First-principles data

crystal	symmetry	system	theory	remark	result
ordered Sn0.2Ge0.8	R3m, No. 160	at p = 1.5 GPa	BLYP	-	mean atomic volume 27.5 Å³ per atom
Bi3PtCa2	R32, No. 155	-	PET-OMat-S (machine-learned potential)	doubtful: this method may have relaxed the cell to another structure than the given one	ΔHf -0.42 eV atom⁻¹